formula & symmetry & method & formation energy [eV per atom] \\
\hline
orthorhombic K5 Li1 S6 & Amm2 & GGA-PBE & -0.9 \\